{"formula": "Fe4ZnGa", "sg": "C2/m", "xc": "HSE06 hybrid DFT", "net magnetic moment μ [μ_B/atom]": 1.7}
{"formula": "ZnSi2O5 (001) surface", "sg": "Cmcm", "case": "9.7 Å thick film", "xc": "DFT-LDA", "remark": "doubtful: it includes the strain energy of another functional's geometry", "specific surface energy [J/m2]": 1.1}
{"formula": "CuAlSe2 (11-20) surface", "sg": "R3m", "case": "9.9 Å thick film", "xc": "MACE-MPA-0 (machine-learned potential)", "specific surface energy [J/m2]": 0.2}
{"formula": "Ti5Au2Al (100) surface", "sg": "I4/mmm", "case": "8.0 Å thick film", "xc": "DFT (PBEsol)", "E_vac − EF [eV]": 4.1}
{"formula": "Zr2SSe3", "case": "P substituting for Se (site 3 of 3) in a sheet, 1 in 18", "xc": "SOGGA", "remark": "doubtful", "E_vac − EF [eV]": 6.0}
{"formula": "CuGaTe2", "sg": "Fdd2", "xc": "DFT (PBEsol)", "V/N [Å³ per atom]": 27}
{"formula": "Ti6VSb2", "sg": "P-62m", "case": "neutral Ti vacancy (13-fold site), 27-atom cell, from the pure elements", "xc": "DFT (PBEsol)", "ΔEf [eV]": 2.4}
{"formula": "Ta2WB2 (100) surface", "sg": "P4/mbm", "case": "12.1 Å thick film", "xc": "AM05", "D(E) averaged from about 0.2 eV below to about 0.2 eV above EF [states/eV per atom]": 0.476}
{"formula": "6H-Ba4Ta2O9", "sg": "P6_3/m", "case": "Br_O (4-fold site), 1-in-18 replacement", "xc": "DFT (PBEsol)", "substitution energy [eV]": 3.2}
{"formula": "V2Cr2Al5", "sg": "Immm", "xc": "r2SCAN meta-GGA", "remark": "doubtful: the cell is unstable against strain in DFT", "isotropic shear modulus μ (Hill approximation) [GPa]": 72.49, "Hill-averaged Young's modulus [GPa]": 174.8, "Hill-averaged Poisson ratio": 0.206, "aggregate compressional wave velocity VP [km/s]": 6.814, "speed of sound (shear waves, polycrystal) [km/s]": 4.147, "θD^el [K]": 554.1}
{"formula": "Ba4Sn2Bi5", "sg": "P2/m", "xc": "WC", "computed band gap [eV]": 0.0}
{"formula": "CdHgS2", "case": "(100) film, about 10 Å thick ({110} on the underlying cubic axes), with Se for the outermost S", "xc": "DFT-LDA", "electron affinity χ [eV]": 4.7}